DFT results

rhombohedral NiSi₄Ti in R3̄m
functional: r2SCAN
ab-plane electron-phonon resistivity at 300 K: 37.18 μΩ·cm
phonon resistivity ρ_ph parallel to c at T = 300 K: 21.26 μΩ·cm
electron-phonon interaction constant lambda: 0.298
mean free path l_e of conduction electrons at 300 K: 8.152 nm

orthorhombic NiOZr₃ in Cmcm, (001)-plane biaxial strain: +1%
functional: PBEsol
atomic volume: 15.8 Å³/atom

tetragonal As₂CaNiV in I4̄m2
functional: HSE06
calculated VBM–CBM gap: 0.00 eV

rhombohedral CoHfNiSi₃ in R3m, at 8 GPa
functional: r²SCAN+rVV10
DOS near E_F (about ±0.2 eV): 0.310 states/eV per atom

tetragonal CuMg₄Rh in I422, sheared by +6.75% between the [110] and [001] axes
functional: r2SCAN
DOS near E_F (about ±0.2 eV): 0.252 states/eV per atom
strain energy: 9.602 meV per atom
shear stress component: 2.527 GPa

rhombohedral ordered Ga₀.₄Al₀.₂In₀.₄As in R3m
functional: AM05
E_f: -0.27 eV/atom

Rb2AsBr5 in I4mm
functional: PBEsol
mean electronic dielectric constant ε_∞: 3.610
n_∞ (orientational average): 1.900
linear birefringence (e-ray index minus o-ray index): -0.211

triclinic P₄RuSn₄ in P1
functional: PBEsol
remark: without LO-TO splitting
maximum zone-center phonon frequency (no LO-TO splitting): 367 cm⁻¹